[optPBE-vdW] ordered Mg0.25Cd0.25Zn0.5Te (Pm, #6), substitutional As impurity at the Te site (As_Te) (next to 1 Cd, 2 Mg and 1 Zn), 12.5% As-doped (remark: doubtful): net spin magnetisation per cell = 0.151 Bohr magnetons, maximum site-projected spin moment = 0.026 Bohr magnetons
[r²SCAN] BaMoO4 (C2/c, #15), substitutional As impurity at the Mo site (As_Mo), 1 in every 4 substituted: net spin magnetisation per cell = 1 Bohr magnetons, maximum site-projected spin moment = 0.201 Bohr magnetons
[r²SCAN-L] InGe3 (I4/mmm): ΔH_f = 0.40 eV per atom
[HSE] Fe6Co2N, (101) film, film thickness ~8 Å, plane indexed on the ordered lattice: magnetic moment = 2.43 μ_B/atom
[HSE] Hf3Cu (110) (P4/mmm, #123), 4.4 Å slab: calculated bandgap = 0.00 eV
[GGA-PBEsol] Ti2RuNi2Al5 (101) (P4/mmm, #123), 8.6 Å slab: specific surface energy = 2.42 J/m2
[SevenNet-0 (machine-learned potential)] ordered Na0.5Li0.5O (P63/mmc, #194): volume = 10.7 Å³ per atom
[GGA-PBEsol] Y4Au4SiGe3 (Cm): v_t (polycrystal) = 2.374 km s⁻¹, Debye temperature Θ_D from the average sound velocity = 289.6 K
[GGA-PBEsol] ZnIn2SnN4 (Pmm2, #25): VRH shear modulus G = 55.52 GPa, aggregate Young's modulus Y (VRH) = 146.6 GPa, highest Γ-point phonon frequency of the simulation cell = 625.1 cm⁻¹, ν_VRH = 0.320, longitudinal wave speed c_L in a polycrystal = 5.593 km s⁻¹, v_t (polycrystal) = 2.875 km s⁻¹
[HISS] Ti3Rh4Au (10-10) (R-3m, #166), 5.0 Å slab (remark: doubtful: it includes the strain energy of another functional's geometry): specific surface energy = 2.13 J/m2
[rVV10] ordered Hf0.8Zr0.2S0.8Se1.2 (Cm, #8): compression modulus = 37 GPa
[MACE-MPA-0 (machine-learned potential)] Mg2Hf2Pt3 (R-3m, #166): volume = 19.2 Å³ per atom